We ran r2SCAN on Al2Ga3Sc (P-3m1) and found that its enthalpy of formation is -0.3 eV per atom.
When BiP9 (P21/c) is calculated with HSE06, the enthalpy of formation is 0.0 eV per atom.
We ran r2SCAN on GeV2O4 (Fd-3m) and found that its enthalpy of formation is -2.1 eV per atom.
We ran r2SCAN on TaAlC2 (P63/mmc) and found that its enthalpy of formation is -0.1 eV per atom.
We ran r2SCAN on AuBiO2 (Pnma) and found that its enthalpy of formation is -0.8 eV per atom.
We ran r2SCAN on Ni2Zr3Si3 (P-62m) and found that its enthalpy of formation is -0.7 eV per atom.
When TiInLaBaO6 (R3) is calculated with r2SCAN, the enthalpy of formation is -3.1 eV per atom.
We ran r2SCAN on K2S3O6 (Pnma) and found that its enthalpy of formation is -1.6 eV per atom. Experimentally, K2S3O6 (Pnma) has a formation enthalpy of -1678.2 kJ/mol (K5_1 type, 298 K).
When Nb3MoBS4 (I4/mcm) is calculated with r2SCAN, the enthalpy of formation is -1.0 eV per atom.
When WP (I41md) is calculated with r2SCAN, the enthalpy of formation is -0.3 eV per atom.
When Cu24Ge7Se (Imm2) is calculated with PBEsol, the enthalpy of formation is 0.0 eV per atom.
We ran r2SCAN+rVV10 on In2AgKS4 (I-4) and found that its enthalpy of formation is -0.8 eV per atom.
When Hf3Ge4SbTe (Cmcm) is calculated with r2SCAN, the enthalpy of formation is -0.6 eV per atom.
When ordered Ba0.5Sr0.5Bi3 (P4/mmm) is calculated with r2SCAN+rVV10, the enthalpy of formation is -0.5 eV per atom.
We ran r2SCAN+rVV10 on Hf4Y2BaSe12 (C2/m) and found that its enthalpy of formation is -1.8 eV per atom.
We ran r2SCAN on BiGa2Pd6Mg3 (I4/mmm) and found that its enthalpy of formation is -0.6 eV per atom.